DFT results

compound, space group, functional, remark, electron effective mass [electron masses]
HfZrS4, C2/m, r2SCAN+D3(BJ), doubtful, 0.68
ScGe2SbSe5, P3m1, LDA, doubtful, 0.55
SbAsI6, R3, PBE+D3(BJ), doubtful, 0.50
ZnCdTi2O6, R3, GGA-PBE, -, 2.46